Computed values

reaction Rh(hfac)* + O* → Rh* + CF3C(O)2CHC(CF3)O* on Rh(111), hfac: hexafluoroacetylacetonate / optB88-vdW//rev-vdW-DF2 (remark: the same calculation in rev-vdW-DF2 missed its lab check; the saddle is only one stage's, and another may be higher; DFT didn't follow the whole path) / activation barrier from the separately adsorbed reactants 1.49 eV
conversion of surface-bound RuF5 and BH2 into surface-bound RuF4 and BH2F on Ru(0001) / optB88-vdW//rev-vdW-DF2 (remark: the same calculation in rev-vdW-DF2 missed its lab check; further bonds break past the saddle) / activation barrier from the separately adsorbed reactants 0.39 eV
reaction between RuCl2(CO)3 and SiI3 adsorbates giving surface-bound RuCl(CO)3 and SiClI3 on the (110) face of CsCl-type RuSi terminated by both ruthenium and silicon / optB88-vdW//rev-vdW-DF2 (remark: the same calculation in rev-vdW-DF2 missed its lab check; further bonds break past the saddle; the top lies below the separated reactants or products) / activation barrier from the separately adsorbed reactants 0.65 eV
the reaction Ru(CH3)Cl3* + H* → RuCl3* + CH4* on Al-terminated RuAl(100) / RPBE//rev-vdW-DF2 / activation barrier from the separately adsorbed reactants 0.69 eV
reaction Mo(C6H6)* + O* → Mo* + cyclo[CH(O)CHCHCHCHCH]* on Mo(110) / RPBE//rev-vdW-DF2 (remark: only an estimate, as no saddle converged) / activation barrier from the separately adsorbed reactants 2.04 eV
the reaction WO2(CH3)Cl* + H* → WO2Cl* + CH4* on W(110) / optB88-vdW//rev-vdW-DF2 (remark: the same calculation in rev-vdW-DF2 missed its lab check; the saddle is only one stage's, and another may be higher; DFT didn't follow the whole path) / activation barrier from the separately adsorbed reactants 1.42 eV
the reaction CH3OH* + Cl* → CH3O* + HCl* on Ir(111) precovered with 7.8 Cl per nm², 1.03 nm² cell / rev-vdW-DF2 (remark: this method missed its lab check on clean surfaces' barriers; the layer rearranges into a higher form than its reference, and a lower one may exist; the barrier may be too high, as the path starts above the reactants' lowest state; the search may have missed a lower arrangement of the layer) / activation barrier from the separately adsorbed reactants 1.27 eV / reverse activation barrier from the separately adsorbed products 0.26 eV
reaction SiH4* + F* → SiH3* + HF* on Mo/Si-terminated tetragonal MoSi2(110) / RPBE//rev-vdW-DF2 / activation barrier from the separately adsorbed reactants 1.09 eV
reaction H2* + I* → HI* + H* on Al-terminated Al3Ti(110) / optB88-vdW//rev-vdW-DF2 (remark: the same calculation in rev-vdW-DF2 missed its lab check) / activation barrier from the separately adsorbed reactants 1.51 eV
formation of C2H6* and Zn* from Zn(C2H5)* and H* on Cu(111) / rev-vdW-DF2 (remark: this method missed its lab check) / activation barrier from the separately adsorbed reactants 1.45 eV
the reaction NH3* + Cl* → NH2* + HCl* on Si-terminated NiSi2(111) / optB88-vdW//rev-vdW-DF2 (remark: the same calculation in rev-vdW-DF2 missed its lab check; a lower minimum lies just before the saddle; the top lies below the separated reactants or products) / activation barrier from the separately adsorbed reactants 1.03 eV
CH3N(C)CHCN(CH2)CH3* + O* -> CH3N(C)CHCN(CH)CH3* + OH* on Co (0001) / r²SCAN+rVV10//rev-vdW-DF2 (remark: the same calculation in rev-vdW-DF2 missed its lab check; its magnetic state may differ from rev-vdW-DF2's) / activation barrier from the separately adsorbed reactants 0.99 eV